First-principles data

Q: What does GGA-PBEsol give for neutral interstitial Sb (Sbᵢ) in Ga3 In3 P4 Sb2 in P1 (relative to the pure elements, supercell of 36 atoms)?
A: The E_f is 1.6 eV.

Q: What does GGA-PBEsol give for a neutral W antisite on the Mo site (W_{Mo}) (site 1 of 4) in Mo5 W3 in P4mm (W-rich case, periodic cell with 32 atoms)?
A: The E_f is 0.0 eV.

Task: estimate the GGA-PBEsol result for a neutral In monovacancy (V_{In}) (next to 2 As and 2 P) in As2 Ga3 In3 P4 in Pmm2 (relative to the pure elements, supercell of 24 atoms).
Answer: E_f 2.2 eV

Q: What does r2SCAN+D3(BJ) give for a neutral Ga monovacancy (V_{Ga}) in C1 Ga1 Ti3 in Cmmm (relative to the pure elements, supercell of 30 atoms)?
A: The E_f is 3.9 eV.

Task: estimate the GGA-PBEsol result for a neutral Nb monovacancy (V_{Nb}) (site 1 of 2) in Mo1 N4 Nb3 in P-6m2 (relative to the pure elements, supercell of 32 atoms).
Answer: E_f 2.3 eV

Q: What does MACE-MPA-0 (machine-learned potential) give for a neutral C interstitial (Cᵢ) in La4 Pt1 in I4/m (relative to the pure elements, supercell of 25 atoms)?
A: The E_f is -0.3 eV.

Task: estimate the r²SCAN result for a neutral H interstitial (Hᵢ) in In1 Sr6 Zn1 in C2/m (relative to the pure elements, supercell of 32 atoms).
Answer: E_f -0.8 eV

Task: estimate the r2SCAN+rVV10 result for a neutral Co-on-W antisite in W2CoPt in I4/mmm (36-atom cell, from the pure elements).
Answer: E_f -0.3 eV

Task: estimate the LDA result for a neutral Cl vacancy (5-fold site) in CsAgCl3 in I4/mmm (40-atom cell, from the pure elements) (remark: doubtful: it includes the strain energy of another functional's geometry).
Answer: E_f 1.2 eV

Task: estimate the HSE06 result for a neutral Al vacancy (8-fold site) in Ru2NiAl2 in I4mm (25-atom cell, from the pure elements) (remark: doubtful: it includes the strain energy of another functional's geometry).
Answer: E_f 4.8 eV

Q: What does r2SCAN+rVV10 give for a neutral Pb monovacancy (V_{Pb}) in Hf1 K2 Pb1 Se4 in P2/m (relative to the pure elements, supercell of 32 atoms)?
A: The E_f is 2.9 eV.

Task: estimate the SOGGA result for a neutral Ba monovacancy (V_{Ba}) in Ba2 Ga4 Ge3 Zn1 in P-4m2 (relative to the pure elements, supercell of 30 atoms) (remark: doubtful: it includes the strain energy of another functional's geometry).
Answer: E_f 3.4 eV

Q: What does r2SCAN+rVV10 give for a neutral Sc vacancy (site 3 of 4) in Sc8N5 in R-3m (52-atom cell, Sc-rich)?
A: The E_f is 5.3 eV.

Task: estimate the r²SCAN result for a neutral Se vacancy (site 2 of 4) in KLaSiSe4 in P21 (28-atom cell, from the pure elements).
Answer: E_f 2.6 eV

Task: estimate the HSE06 result for a neutral Zr antisite on the Ni site (Zr_{Ni}) (site 2 of 4) in Ni8 Zn3 Zr1 in P3m1 (relative to the pure elements, supercell of 36 atoms) (remark: doubtful: it includes the strain energy of another functional's geometry).
Answer: E_f -1.0 eV

Q: What does SG4 give for a neutral Zn monovacancy (V_{Zn}) (site 3 of 5) in Ir1 Sr2 Zn7 in P-4m2 (relative to the pure elements, supercell of 30 atoms) (remark: doubtful: it includes the strain energy of another functional's geometry)?
A: The E_f is 1.2 eV.

Q: What does HSE06 give for a neutral Ta monovacancy (V_{Ta}) (site 2 of 2) in Se2 Ta2 Te4 W1 in P3m1 (relative to the pure elements, supercell of 36 atoms) (remark: doubtful: it includes the strain energy of another functional's geometry)?
A: The E_f is 2.0 eV.

Task: estimate the PET-OMAD-S (machine-learned potential) result for a neutral Pd vacancy in Ca3Pd4Al4 in I-42m (33-atom cell, from the pure elements).
Answer: E_f 1.5 eV

Task: estimate the rMS-RPBEl result for a neutral S monovacancy (V_{S}) (next to 3 Ta) in Hf1 S2 Ta1 Te2 in P3m1 (relative to the pure elements, supercell of 24 atoms) (remark: doubtful: it includes the strain energy of another functional's geometry).
Answer: E_f 2.2 eV

Task: estimate the r²SCAN result for a neutral Ti vacancy in Ti2VO6 in P42/mnm (36-atom cell, from the pure elements).
Answer: E_f 8.3 eV

Q: What does MS1 give for a neutral Se antisite on the Pb site (Se_{Pb}) in Cd1 Pb1 Se1 Te1 in R3m (relative to the pure elements, supercell of 28 atoms) (remark: doubtful: it includes the strain energy of another functional's geometry)?
A: The E_f is 1.8 eV.

Q: What does SOGGA give for a neutral Sc monovacancy (V_{Sc}) (14-fold site) in Ru4 Sc3 Si1 in P4/mmm (relative to the pure elements, supercell of 32 atoms) (remark: doubtful: it includes the strain energy of another functional's geometry)?
A: The E_f is 5.1 eV.

Q: What does optB88-vdW give for a neutral S monovacancy (V_{S}) in Ga2 S1 Se2 in Cc (relative to the pure elements, supercell of 30 atoms) (remark: doubtful: it includes the strain energy of another functional's geometry)?
A: The E_f is 1.7 eV.

Q: What does r²SCAN give for neutral interstitial O (Oᵢ) in Cu6 Mg1 O8 in Fm-3m (relative to the pure elements, supercell of 30 atoms)?
A: The E_f is 0.9 eV.